Computed values

rhombohedral Pb1 Sb2 Si1 (R3m) / DFT (LDA) / density of states within about 0.2 eV of the Fermi energy: 0.418 states/eV per atom / Fermi velocity averaged over the Fermi surface: 6.415 10⁵ m/s
trigonal Mo1 N3 Ta1 W1 (P3m1), under biaxial strain of +2% in the (0001) plane / DFT-PBE / density of states within about 0.2 eV of the Fermi energy: 0.490 states/eV per atom / ΔE vs. the undeformed cell: 15.49 meV per atom / mean in-plane stress σ_∥ (positive = tensile): 11.91 GPa